1. beta-Si3N4 (space group P63/m, hexagonal), niobium incorporated on the silicon sublattice, charge state +1: r²SCAN on-site IFC of Nb (softest axis) 32.5 eV/Å², intermediate principal value of the onsite force-constant tensor Φii of the niobium atom 39.9 eV/Å², on-site IFC of Nb (stiffest axis) 48.2 eV/Å²
2. zinc blende InP (space group F-43m, cubic), niobium incorporated on the indium sublattice, charge q = 0, 2S = 2: HSE06 (remark: from a small supercell, whose images affect the defect strongly) diagonal element of the isotropic on-site force-constant matrix of Nb 13.3 eV/Å²
3. 4H-SiC, niobium incorporated on the carbon sublattice, 4H polytype, C k site, charge state +2, 1 unpaired electron, Nb relaxed off-site: r²SCAN on-site IFC of Nb (softest axis) 16.6 eV/Å², intermediate principal value of the onsite force-constant tensor Φii of the niobium atom 21.3 eV/Å², on-site IFC of Nb (stiffest axis) 35.2 eV/Å²
4. MgO (space group Fm-3m, cubic), niobium incorporated on the magnesium sublattice, charge q = 0, 2S = 3: HSE06 diagonal element of the isotropic on-site force-constant matrix of Nb 23.6 eV/Å²